First-principles data

Crystal, Symmetry, Case, Theory, Result
perovskite gadolinium scandium oxide, -, "under uniaxial strain of +3% in the [100] direction, other dimensions fixed", B1WC, calculated band gap 5.59 eV
Au2Pt, "C2/m, no. 12", uniaxial [100] strain of -2.4%, PBEsol, calculated band gap 0.00 eV
Ti4PAsBi2, "P2/m, no. 10", -, rev-vdW-DF2, V/N 20.0 Å^3/atom
PbLi2Rb2O4, "C2/m, no. 12", -, PBEsol, formation energy per atom -1.47 eV/atom
Li3TaSe2Te2, Cmm2, -, PBEsol, orientationally averaged effective hole mass (harmonic average) 1.101 m_e; Voigt–Reuss–Hill shear modulus 4.55 GPa; VRH Young's modulus 11.72 GPa; isotropic Poisson ratio (VRH) 0.287; longitudinal acoustic velocity (polycrystalline average) 1.958 km/s
AlGaN2, "I-42d, no. 122", under biaxial strain of -1.5% in the (001) plane, LDA, calculated minimum direct band gap 3.172 eV
Sn2Sc, "Cmcm, no. 63", -, HSE06, DOS within ~0.2 eV of E_F 0.385 states/eV per atom
YRh2Ga3, P6/mmm, -, PBEsol, formation energy per atom -0.76 eV/atom
ZnPdPtSc, "I-4m2, no. 119", -, HSE06, V/N 15.7 Å^3/atom
B2NP, Pmn21, -2.25% uniaxial strain along [010], PBEsol, total energy per atom referenced to zero strain 8.022 meV per atom; σ_uniaxial (tensile > 0) -13.28 GPa
Mo4WTa, "P-3m1, no. 164", -, AM05, calculated band gap 0.00 eV
Li2NaKTe2, "P4mm, no. 99", -, DD-r2SCANH, calculated band gap 3.62 eV